beta-silicon nitride, B(N) center, neutral defect at the N site (Wyckoff 2c, threefold axis), with B relaxing away from the lattice site by DFT-r2SCAN → distance r(B–N) to the nearest N (counting atoms neighbouring B or its initial position) 1.83 angstrom, B–N stretching force constant for the nearest N among the neighbors of B and of its initial site -0.4 eV/Å², interatomic distance from B to each of its 3 nearest Si among the neighbours of B and of its original site 1.93 angstrom, longitudinal force constant between B and each of the 3 nearest Si atoms neighboring it or its starting site 14.1 eV/Å²